{"formula": "BaLa2Pt", "sg": "R-3m", "xc": "HSE06", "density of states within about 0.2 eV of the Fermi level [states/eV per atom]": 1.213, "mean Fermi velocity [10⁵ m/s]": 2.011}
{"formula": "intermetallic Ti4Nb4Ir(110) surface", "sg": "I4/mmm, no. 139", "case": "thickness t = 13.6 Å", "xc": "r2SCAN", "density of states within about 0.2 eV of the Fermi level [states/eV per atom]": 1.272}
{"formula": "RuCu5", "sg": "C2/m", "case": "(100) surface, 15.4 Å film", "xc": "rMS-RPBEl", "density of states within about 0.2 eV of the Fermi level [states/eV per atom]": 0.557}
{"formula": "intermetallic MgSc2Co(110) surface", "sg": "P4/mmm, no. 123", "case": "thickness t = 8.8 Å", "xc": "PBEsol", "density of states within about 0.2 eV of the Fermi level [states/eV per atom]": 0.855, "largest spin moment on one atom [μB]": 0.000}
{"formula": "intermetallic MgRhIn2", "sg": "Cmcm, no. 63", "xc": "PBEsol", "density of states within about 0.2 eV of the Fermi level [states/eV per atom]": 0.376, "shear modulus (Hill average) [GPa]": 17.80, "Young's modulus (Hill average) [GPa]": 49.33, "Poisson's ratio (Hill average)": 0.386, "longitudinal speed of sound in a polycrystal [km/s]": 3.564, "transverse speed of sound in a polycrystal [km/s]": 1.537}
{"formula": "intermetallic Mg4PdZn2", "case": "film, in (0001) orientation,, ~7 Å thick, indexed on the ordered crystal's axes, outermost Mg replaced by Cd", "xc": "HSE06", "density of states within about 0.2 eV of the Fermi level [states/eV per atom]": 0.342}
{"formula": "manganese rhodium silicide Mn2Rh3Si", "sg": "Cmmm, no. 65", "case": "(010) slab, thickness t = 12.6 Å", "xc": "r2SCAN", "density of states within about 0.2 eV of the Fermi level [states/eV per atom]": 0.419, "spin polarisation near the Fermi level [%]": 36.27, "largest spin moment on one atom [μB]": 4.133}
{"formula": "intermetallic CoPt2Ni(110) surface", "sg": "P4/mmm, no. 123", "case": "thickness t = 3.8 Å", "xc": "PBEsol", "remark": "doubtful: two programs disagree under PBEsol", "density of states within about 0.2 eV of the Fermi level [states/eV per atom]": 1.520}
{"formula": "ordered Sr0.5Ca0.5Ag(110) surface", "sg": "P4/mmm, no. 123", "case": "thickness t = 10.6 Å", "xc": "PBEsol", "density of states within about 0.2 eV of the Fermi level [states/eV per atom]": 0.724}
{"formula": "intermetallic ScPt3Al2(10-10) surface", "sg": "P63/mmc, no. 194", "case": "thickness t = 7.4 Å", "xc": "PBEsol", "density of states within about 0.2 eV of the Fermi level [states/eV per atom]": 0.662}
{"formula": "TiSn2TaS8", "sg": "P2/m", "case": "sheet, 2 layers", "xc": "LDA", "remark": "doubtful", "density of states within about 0.2 eV of the Fermi level [states/eV per atom]": 0.192}
{"formula": "Sc5AsSe5(100) surface", "sg": "C2/m, no. 12", "case": "thickness t = 5.7 Å", "xc": "HSE12s", "density of states within about 0.2 eV of the Fermi level [states/eV per atom]": 0.263}
{"formula": "intermetallic BaCa2Au2(110) surface", "sg": "Cmc21, no. 36", "case": "thickness t = 8.3 Å", "xc": "r2SCAN+SOC", "remark": "doubtful", "density of states within about 0.2 eV of the Fermi level [states/eV per atom]": 0.759}
{"formula": "nickel zinc germanide Ni4Zn3Ge", "sg": "I4/mmm, no. 139", "case": "(100) slab, thickness t = 9.6 Å", "xc": "r2SCAN", "density of states within about 0.2 eV of the Fermi level [states/eV per atom]": 0.515}
{"formula": "Zr3Al2", "sg": "P42/mnm", "case": "(100) surface, 7.6 Å film", "xc": "r2SCAN", "density of states within about 0.2 eV of the Fermi level [states/eV per atom]": 1.176}
{"formula": "intermetallic Ti4Co(100) surface", "sg": "I4/m, no. 87", "case": "thickness t = 3.5 Å", "xc": "BLYP", "density of states within about 0.2 eV of the Fermi level [states/eV per atom]": 1.316}
{"formula": "intermetallic Y3Pt2Ga4(001) surface", "sg": "C2/m, no. 12", "case": "thickness t = 15.4 Å", "xc": "mTASK", "density of states within about 0.2 eV of the Fermi level [states/eV per atom]": 0.430}
{"formula": "zirconium vanadium selenide Zr3VSe8", "sg": "R-3m, no. 166", "case": "free-standing 2D crystal, 2-layer", "xc": "r2SCAN+D3(BJ)", "density of states within about 0.2 eV of the Fermi level [states/eV per atom]": 0.317, "spin polarisation near the Fermi level [%]": 74.02, "largest spin moment on one atom [μB]": 1.502}
{"formula": "intermetallic Ag4In5(100) surface", "sg": "C2/m, no. 12", "case": "thickness t = 5.0 Å", "xc": "HISS", "density of states within about 0.2 eV of the Fermi level [states/eV per atom]": 0.394}
{"formula": "intermetallic BaHfAu2Ga2", "sg": "P-6m2, no. 187", "xc": "r2SCAN", "density of states within about 0.2 eV of the Fermi level [states/eV per atom]": 0.449}
{"formula": "Cu5Ge", "sg": "C2/m", "case": "(100) surface, 15.3 Å film", "xc": "r2SCAN", "density of states within about 0.2 eV of the Fermi level [states/eV per atom]": 0.263}
{"formula": "scandium nickel silicide Sc2Ni2Si", "sg": "Immm, no. 71", "xc": "PBEsol", "density of states within about 0.2 eV of the Fermi level [states/eV per atom]": 0.799, "shear modulus (Hill average) [GPa]": 48.91, "Young's modulus (Hill average) [GPa]": 130.7, "Poisson's ratio (Hill average)": 0.336, "longitudinal speed of sound in a polycrystal [km/s]": 6.162, "transverse speed of sound in a polycrystal [km/s]": 3.061}
{"formula": "intermetallic BaCo2Ga5(010) surface", "sg": "Immm, no. 71", "case": "thickness t = 6.9 Å", "xc": "N12", "remark": "doubtful", "density of states within about 0.2 eV of the Fermi level [states/eV per atom]": 0.576}
{"formula": "lanthanum silver oxide La4Ag2O", "sg": "I4/mmm, no. 139", "xc": "r2SCAN", "density of states within about 0.2 eV of the Fermi level [states/eV per atom]": 0.828}